Simulation summary

Crystal, Space group, Theory, Remark, Formation energy [eV/atom], observed
Hf2AlN MAX phase, P63/mmc, PBEsol, -, -1.17, -
silver antimony telluride, No. 62, r2SCAN, -, -0.09, "AgSbTe2 (Fm-3m): formation enthalpy -44.5 kJ/mol (298 K, EMF)"
magnesium tetraphosphide, No. 14, PET-MAD-S 1.6 (machine-learned potential), -, -0.38, -
barium aluminum niobate, No. 225, r2SCAN, -, -3.23, -
Cd6S2Te3Se, No. 8, HSE06, -, -0.65, -
AuZn4, No. 139, HSE06, doubtful: this method may have relaxed the cell to another structure than the given one, -0.11, -
calcium zirconate, No. 167, MACE-MPA-0 (machine-learned potential), -, -3.38, "CaZrO3 (Pnma): formation enthalpy -1765.2 kJ/mol, or -3.6591 eV/atom (298 K)"
In3AlN3Sb, No. 8, SCAN, doubtful: it includes the strain energy of another functional's geometry, -0.11, -
Rb2LiTlI4, No. 10, HSE06, -, -1.36, -
In2AlP2N, No. 8, HSE06, doubtful: it includes the strain energy of another functional's geometry, -0.36, -
InAlSb2, No. 65, PET-OMAD-S (machine-learned potential), -, 0.09, -
Cs5K3S2Se2, No. 8, r2SCAN, -, -1.24, -
ZnInCd3, No. 8, PET-OMAD-S (machine-learned potential), -, 0.09, -
Y2AuGe, Amm2, PBEsol, -, -0.93, -
CaB2SnO6, No. 167, r2SCAN+rVV10, -, -2.67, -
Sc4SSe5, No. 12, r2SCAN, -, -1.94, -
MgZn2O3, No. 164, PBEsol, -, -1.86, -
CuMn2As2O8, No. 2, r2SCAN+rVV10, doubtful: it includes the strain energy of another functional's geometry, -1.55, -
Pd2AuSn, No. 225, MACE-MPA-0 (machine-learned potential), -, -0.38, -
Cs2TaSBr5, No. 107, r2SCAN+rVV10, -, -1.76, -
NiAgC4N4, No. 63, PBEsol, doubtful: it includes the strain energy of another functional's geometry, 0.58, -
BaPd2Sb, No. 166, LDA+SOC, doubtful: it includes the strain energy of another functional's geometry, -0.72, -
CaMg3Au4, No. 123, HSE06, -, -0.59, -
Ba3SrAg4Se6, No. 8, AM05, doubtful: it includes the strain energy of another functional's geometry, -1.18, -